compound & system & theory & remark & binding energy against the free atom (positive if bound) [eV] \\
\hline
isolated Ir atom on H–Si(110) with one H bonded to every outermost Si atom & including any reaction with the surface & DFT (PBEsol) & the same calculation in r2SCAN+rVV10 missed its lab check; it reacts with the surface, and a lower structure may well be missing & 6.65 \\
adsorbed W monomer on TiN(111) precovered with one monolayer of F in the positions of the next N atoms & unreacted with the surface & RPBE & the same calculation in r2SCAN+rVV10 missed its lab check; rests on an intact structure that is metastable against reacting with the surface; an idealized termination & 0.03 \\